DFT results

2H-molybdenum diselenide (P6₃/mmc), Er at the Mo position
functional: r²SCAN+rVV10
remark: the spin is unsure
unpaired electrons outside 4f shells (charge -2): 1
unpaired electrons outside 4f shells (charge -3): 0.0